DFT results

- palladium platinum tin sulfide PdPtSn2S8 in No. 2, (100) biaxial strain, ε = +1.2%: PBEsol+DMFT largest persistent d-electron local moment in the paramagnet 0.018 μ_B, largest instantaneous d-electron local moment 0.989 μ_B
- intermetallic NbV3Au4Al4 in No. 12: PBEsol+DMFT (remark: not the ground state) largest persistent d-electron local moment in the paramagnet 2.730 μ_B, largest instantaneous d-electron local moment 3.072 μ_B